trigonal C3Nb3TaW2 (P3m1, No. 156), neutral antisite W on the Ta sublattice, cell size N_atoms = 36 | HSE06 hybrid DFT | near-Fermi-level density of states (DOS, window half-width ≈ 0.4 eV): 0.310 states/eV per atom
trigonal Pt3S2Se3Te (P3m1, No. 156), neutral antisite Pt on the Se sublattice (site 2 of 3), cell size N_atoms = 36 | HSE06+D3(BJ) | near-Fermi-level density of states (DOS, window half-width ≈ 0.4 eV): 0.118 states/eV per atom